First-principles data

[DFT (r2SCAN)] Sc5Ge4 [No. 12]: bulk modulus B_0 = 90 GPa
[DFT (r2SCAN)] Ni7PtAs2 [I4/mmm]: bulk modulus B_0 = 186 GPa
[DFT (r2SCAN)] La3Ru2Si4 [No. 12]: bulk modulus B_0 = 96 GPa
[DFT (r2SCAN)] V4InAlC2 [No. 187]: bulk modulus B_0 = 174 GPa
[DFT (r2SCAN)] Ba3In2O6 [No. 139]: bulk modulus B_0 = 100 GPa
[DFT (r2SCAN)] CaMg4Pd5 [No. 123]: bulk modulus B_0 = 92 GPa
[DFT (r2SCAN)] NbCrP [No. 62]: bulk modulus B_0 = 213 GPa
[DFT (r2SCAN)] Mg5Au3 [No. 140]: bulk modulus B_0 = 76 GPa
[DFT (r2SCAN)] Sr4Mg3Zn2 [No. 12]: bulk modulus B_0 = 21 GPa
[DFT (r2SCAN)] Zr5Ge4 [No. 92]: bulk modulus B_0 = 132 GPa
[r2SCAN+rVV10] BaZn2SnBi [No. 129]: bulk modulus B_0 = 51 GPa
[DFT (r2SCAN)] Zr8C3Sb2N3 [No. 164]: bulk modulus B_0 = 185 GPa
[DFT (r2SCAN)] CuAlTeO6 [P42nm]: bulk modulus B_0 = 210 GPa
[DFT (r2SCAN)] Na2Be2Si3O9 [No. 62]: bulk modulus B_0 = 74 GPa
[r2SCAN+rVV10] SnGeSe2 [Pmc21]: bulk modulus B_0 = 30 GPa
[DFT (r2SCAN)] Nd2Ni2In [P4/mbm]: bulk modulus B_0 = 77 GPa